First-principles data

| Compound | Space group | System | Theory | Remark | Result |
|---|---|---|---|---|---|
| YAlN2 | Pna21 | (010) surface, 3.5 Å film | HSE06 hybrid DFT | - | avg. NN distance r<sub>NN</sub> 1.878 angstrom; film thickness (nucleus to nucleus) 2.017 angstrom; min. internuclear distance 1.780 angstrom |
| MgAg<sub>2</sub>SnTe<sub>4</sub> | I-4, #82 | lead dopant on a silver site (site 2 of 2), substituted fraction x = 1/8 | r2SCAN meta-GGA | doubtful | substitution energy E<sub>sub</sub> 0.37 eV |
| La<sub>3</sub>NiInSbS<sub>6</sub> | P1, #1 | pair in the middle configuration | SOGGA | not the ground state | computed energy of the lowest unoccupied state relative to the highest occupied state 0.082 eV |
| CoPS | Pca21 | (100) surface, 8.0 Å film | DFT (PBEsol) | - | avg. NN distance r<sub>NN</sub> 2.147 angstrom; film thickness (nucleus to nucleus) 6.559 angstrom; min. internuclear distance 2.100 angstrom |
| ordered GaP<sub>0.25</sub>As<sub>0.75</sub> | P3m1, #156 | neutral phosphorus-on-arsenic antisite (site 2 of 6), 48-atom cell, μ<sub>i</sub> = μ<sub>i</sub>(pure element) | HSE06 hybrid DFT | doubtful: it includes the strain energy of another functional's geometry | formation enthalpy -0.12 eV |
| NbPt2 | - | (110) film, about 10 Å thick, with Ta for the outermost Nb | DFT-LDA | - | mean density of states in a window of roughly ±0.2 eV centred on E<sub>F</sub> 0.596 states/eV per atom |
| Sc<sub>3</sub>Se<sub>2</sub>S(001) surface | Immm, #71 | 11.4 Å thin film | r2SCAN meta-GGA | - | mean density of states in a window of roughly ±0.2 eV centred on E<sub>F</sub> 0.487 states/eV per atom |
| NiSn2 | Pnma | - | PET-OMat-S (machine-learned potential) | without LO-TO splitting | highest-frequency Γ mode without LO–TO splitting 216 cm^-1 |
| YMnCo<sub>4</sub> | F-43m, #216 | neutral cobalt-on-yttrium antisite, calculated in a cell of 24 atoms | AM05 | doubtful | total spin moment per cell 40.37 μ_B |
| NaSr<sub>2</sub>RuO<sub>6</sub> | P2<sub>1</sub>/c, #14 | - | r2SCAN+rVV10 | - | maximum spin magnetic moment on a single atom 0.617 μ_B |
| Mn<sub>2</sub>Cr<sub>3</sub>AlS<sub>8</sub> | R-3m, #166 | neutral vacant sulfur site (next to 1 Al, 2 Cr and 1 Mn), calculated in a cell of 28 atoms | DFT (PBEsol) | - | total spin moment per cell 2 μ_B; maximum spin magnetic moment on a single atom 4.279 μ_B |
| magnesium tetraphosphide | P2<sub>1</sub>/c, #14 | antimony dopant on a phosphorus site (4-fold site), substituted fraction x = 1/32 | HSE06 hybrid DFT | - | a-axis lattice constant 5.203 angstrom; unit cell dimension b 5.121 angstrom; lattice parameter c 7.590 angstrom; ⟨d⟩ from the doped site to its 2 NNs 2.474 angstrom; ΔV/V (per-atom volumes) 2.001 % |